| formula | case | theory | remark | result |
|---|---|---|---|---|
| antipolar o-HfO2 (Pbca) with 3.12% of cation sites occupied by In and 3.12% by Ta | zero stress, one Hf30InTaO64 special quasirandom structure (SQS) | r2SCAN+rVV10 | - | mean Bader charge of In 2.04 e; mean Bader charge of Hf 2.73 e; mean Bader charge of Ta 3.04 e; mean Bader charge of O -1.36 e |
| P21/c HfO2 with 6.25% of the cations replaced by In, charge-balanced by O vacancies at 1.56% site concentration | lattice-matched to the polar phase's (111) plane under 0% biaxial strain, own minimum-energy orientation, cation disorder from a single Hf30In2O63 SQS | r2SCAN+rVV10 | the monoclinic phase is strongly distorted | mean Bader charge of In 1.99 e; mean Bader charge of Hf 2.73 e; mean Bader charge of O -1.36 e |
| amorphous indium silicon oxide with In:Si = 5:1 | - | DFT (r2SCAN) | a learned potential made the glass; not checked against measurements | mean Bader charge of In 1.96 e; mean Bader charge of Si 3.31 e; mean Bader charge of O -1.38 e |
| In/Nb co-doped orthorhombic Pbcn HfO2 with 12.5% In and 12.5% Nb on the cation sites | zero stress, one Hf24In4Nb4O64 special quasirandom structure (SQS) | r2SCAN+rVV10 | - | mean Bader charge of In 2.03 e; mean Bader charge of Hf 2.74 e; mean Bader charge of Nb 2.90 e; mean Bader charge of O -1.33 e |